According to HSE06, a (010)-oriented H-type lanthanum disilicate surface (space group P-1, #2) (terminated by a half-occupied layer of O over O, from the bulk band edges) has an E_vac − E_CBM of 1.49 eV.
At the HSE06 level, C on As's site in IrAs3 (space group Im-3) shows a (0/1-) charge transition level above the VBM of 0.00 eV and a (0/1-) charge transition level below the CBM of 0.75 eV.
According to r2SCAN, a random alloy of DyCo0.75Ru0.25Si (space group Pnma) has a formation enthalpy of -0.74 eV per atom.
At the r2SCAN with HSE06 band edges level, Se_P in BaPt2P3 (space group P21/c, #14) (site 4e at 0.07 0.12 0.57) shows a (1+/0) charge transition level above the VBM of 0.46 eV and a (1+/0) charge transition level below the CBM of 0.01 eV.
According to r2SCAN, a (111)-oriented inverse perovskite Dy3InN surface (terminated by Dy3In over N) has a work function of 3.62 eV.
At the r2SCAN with HSE06 band edges level, Sr_K in tetragonal potassium borohydride (in equilibrium with the phases into which the crystal would decompose) shows a ΔE_f(q = +1) with the Fermi energy at the VBM of -3.49 eV and a ΔE_f(q = 0) with the Fermi energy at the VBM of 3.31 eV.
According to r2SCAN, a (01-12)-oriented Sr9Sn3O2 surface (space group P-3m1, #164) (terminated by a half-occupied layer of Sr over Sr3Sn3O2) has a calculated E_gap at the surface of 0.16 eV.
At the r2SCAN+rVV10 level, a (100)-oriented BaLa2S4 surface (space group Pnma, #62) (terminated by Ba over S, from the bulk band edges) shows an E_vac − E_CBM of 2.29 eV.